Computed values

* gaseous TeH(OSiMe3), name: hydrido(trimethylsiloxo)tellurium: G0W0@ωB97X-D3(BJ)//ωB97X-D3(BJ) (remark: not checked against measurements) electron binding energy of occupied level 14, numbered downward from the highest with degenerate levels taken together 23.0 eV, electron binding energy of occupied level 15, numbered downward from the highest with degenerate levels taken together 29.8 eV
* gaseous ZnMe(NHtBu), name: (tert-butylamido)(methyl)zinc: G0W0@ωB97X-D3(BJ)//ωB97X-D3(BJ) (remark: not checked against measurements) electron binding energy of occupied level 14, numbered downward from the highest with degenerate levels taken together 16.6 eV, electron binding energy of occupied level 15, numbered downward from the highest with degenerate levels taken together 16.7 eV, electron binding energy of occupied level 16, numbered downward from the highest with degenerate levels taken together 18.2 eV, electron binding energy of occupied level 17, numbered downward from the highest with degenerate levels taken together 21.9 eV, electron binding energy of occupied level 18, numbered downward from the highest with degenerate levels taken together 22.3 eV, electron binding energy of occupied level 19, numbered downward from the highest with degenerate levels taken together 23.6 eV
* gaseous GaEt2Cl, name: chlorodiethylgallium: G0W0@ωB97X-D3(BJ)//ωB97X-D3(BJ) (remark: not checked against measurements) electron binding energy of occupied level 14, numbered downward from the highest with degenerate levels taken together 24.2 eV, electron binding energy of occupied level 15, numbered downward from the highest with degenerate levels taken together 26.2 eV, electron binding energy of occupied level 16, numbered downward from the highest with degenerate levels taken together 26.2 eV
* gaseous Ga(C5Me5)Me2, name: dimethyl(pentamethylcyclopentadienyl)gallium: G0W0@ωB97X-D3(BJ)//ωB97X-D3(BJ) (remark: not checked against measurements) electron binding energy of occupied level 14, numbered downward from the highest with degenerate levels taken together 19.7 eV, electron binding energy of occupied level 15, numbered downward from the highest with degenerate levels taken together 21.5 eV, electron binding energy of occupied level 16, numbered downward from the highest with degenerate levels taken together 22.5 eV, electron binding energy of occupied level 17, numbered downward from the highest with degenerate levels taken together 22.8 eV, electron binding energy of occupied level 18, numbered downward from the highest with degenerate levels taken together 24.2 eV, electron binding energy of occupied level 19, numbered downward from the highest with degenerate levels taken together 24.2 eV
* gaseous GeCl4(NMe3), name: tetrachloro(trimethylamine)germanium: G0W0@ωB97X-D3(BJ)//ωB97X-D3(BJ) (remark: not checked against measurements) electron binding energy of occupied level 14, numbered downward from the highest with degenerate levels taken together 21.0 eV, electron binding energy of occupied level 15, numbered downward from the highest with degenerate levels taken together 23.8 eV, electron binding energy of occupied level 16, numbered downward from the highest with degenerate levels taken together 24.0 eV, electron binding energy of occupied level 17, numbered downward from the highest with degenerate levels taken together 25.0 eV, electron binding energy of occupied level 18, numbered downward from the highest with degenerate levels taken together 25.9 eV, electron binding energy of occupied level 19, numbered downward from the highest with degenerate levels taken together 29.9 eV
* gaseous MgCl(OiPr), name: chloro(isopropoxo)magnesium: G0W0@ωB97X-D3(BJ)//ωB97X-D3(BJ) (remark: not checked against measurements) electron binding energy of occupied level 14, numbered downward from the highest with degenerate levels taken together 29.7 eV
* gaseous InCp3, name: tris(cyclopentadienyl)indium: G0W0@ωB97X-D3(BJ)//ωB97X-D3(BJ) (remark: not checked against measurements) electron binding energy of occupied level 14, numbered downward from the highest with degenerate levels taken together 22.2 eV, electron binding energy of occupied level 15, numbered downward from the highest with degenerate levels taken together 24.2 eV, electron binding energy of occupied level 16, numbered downward from the highest with degenerate levels taken together 26.5 eV
* gaseous InH3(py), name: trihydrido(pyridine)indium: G0W0@ωB97X-D3(BJ)//ωB97X-D3(BJ) (remark: not checked against measurements) electron binding energy of occupied level 14, numbered downward from the highest with degenerate levels taken together 23.1 eV, electron binding energy of occupied level 15, numbered downward from the highest with degenerate levels taken together 25.1 eV, electron binding energy of occupied level 16, numbered downward from the highest with degenerate levels taken together 26.1 eV, electron binding energy of occupied level 17, numbered downward from the highest with degenerate levels taken together 30.1 eV